DFT results

Crystal & Case & Functional & Remark & Result \\
\hline
reaction of water with Si(SiH$_{3}$)$_{3}$-Cl (a cluster model for silicon previously etched with a halogen) that breaks the Si-Cl bond in aqueous solution & in water alone, 1 additional explicit solvent water, direct route with no adduct & ωB97M-V/C-PCM//B3LYP-D4 & this method missed its lab check & ΔG(separated reactants → reactant complex) at 25 °C 18.8 kJ mol⁻¹; G$_{rel}$ of the product complex (25 °C, reference: infinitely separated reactants) 30.9 kJ mol⁻¹ \\
aqueous-phase oxidation of Si(OH)$_{3}$-GeH$_{3}$ (a model cluster for SiGe) with H$_{2}$SO$_{5}$ at the Si-Ge bond & 3 more explicit waters, c(etchant) = 1 mol/L, etchant preassembled, oxidation in multiple steps & r2SCAN-D4/SMD//B3LYP-D4 & this method missed its lab check & ΔG(separated reactants → reactant complex) at 25 °C 11.1 kJ mol⁻¹; Gibbs energy change at 25 °C on going from the separated reactants to transition state 1 (Si-O formation accompanied by 2 H transfers) 58.6 kJ mol⁻¹; Gibbs free energy of the intermediate (adduct) relative to the separated reactants at 25 °C 45.1 kJ mol⁻¹; ΔG(TS2) vs. separated reactants, Ge–O bond forming, Si–Ge and O–O bonds breaking, 2 H transfers, T = 25 °C 43.3 kJ mol⁻¹; G$_{rel}$ of the product complex (25 °C, reference: infinitely separated reactants) -461.3 kJ mol⁻¹ \\